DFT results

Mn4ZnN3 [P63/mmc], Cd_Zn, 16.7% Cd; HSE06; net spin moment of the cell: 94.47 μB; largest spin moment on one atom: 3.877 μB
CrRu5 (010) [Cm], 6.7 Å film; GGA-PBEsol (remark: doubtful); density of states within about 0.2 eV of the Fermi level: 1.335 states/eV per atom; spin polarisation near the Fermi level: 7.87 %; largest spin moment on one atom: 1.512 μB
Nb2CuAl3 [P63/mmc]; r²SCAN; lattice constant a: 5.125 Å; lattice constant c: 7.958 Å
Nb6Cr7 (10-11) [R-3m], 12.5 Å film; SevenNet-0 (machine-learned potential); surface energy: 2.85 J/m²
BaI4 (100) [P-1], 5.7 Å film; MS1; electron affinity: 4.43 eV
Pb4SnS3Se2 [Cm], (010) surface, 6.3 Å film; GGA-PBEsol; surface energy: 0.50 J/m²
InGa5PAs5 [P2], O_As (site 3 of 3), 1 in 10; GGA-PBEsol; substitution energy: -0.82 eV
MoNiP [Pnma]; GGA-PBEsol (remark: without LO-TO splitting); highest zone-center phonon: 407 cm⁻¹
NaIrPb2O6 [R3], H_i^{0}, 40-atom cell, from the pure elements; rMS-RPBEl (remark: doubtful: it includes the strain energy of another functional's geometry); formation energy: -0.40 eV
KICl2 [R-3m], Te_I, 1 in 7; HSE06 (remark: doubtful: the run may have ended in a false, metastable or unconverged electronic or spin state); theoretical widest gap near the Fermi level: 1.528 eV; theoretical gap between filled and empty levels: 0.000 eV
Sr2NF, (001)-oriented film, about 13 Å thick, with Br for the outermost F; GGA-PBEsol; ionization energy: 3.82 eV
TiRuRhZn [P4mm]; HSE06; density of states within about 0.4 eV of the Fermi level: 0.353 states/eV per atom
BaSrSe2O6 [R-3], S_Se, 1 in 8; r²SCAN+D3(BJ)-ATM; theoretical widest gap near the Fermi level: 4.553 eV; theoretical gap between filled and empty levels: 4.553 eV
TiTeSe4O12 [P-1]; HSE06 (remark: doubtful: it includes the strain energy of another functional's geometry); energy of mixing from TeSe2O6 and TiSe2O6 in the P21/c structure: 3.857 meV/atom
Mg6Bi2N (111) [Fm-3m], 15.6 Å film; HSE06 (remark: doubtful: it includes the strain energy of another functional's geometry); surface energy: 0.50 J/m²
W2TiSiC4 [P3m1], B_C (next to 4 W), 1 in 16; GGA-PBEsol; substitution energy: 0.51 eV